formula  functional  singlet–triplet splitting E(singlet) − E(triplet) [eV]
NV⁻ in strained 3C-SiC (back-site C, ε = (−2, −2, 0)%)  r2SCAN energies of spin-polarised determinants  0.13
NV⁻ center in diamond with Ge at the cap site and 0.57% ¹³C under (+2, +1, 0)% strain  r2SCAN broken-symmetry total energies  0.13
VV⁰ with Sn at a back site in 3C-SiC strained by (+1.5%, −2%, −0.5%)  r2SCAN energies of spin-polarised determinants  0.11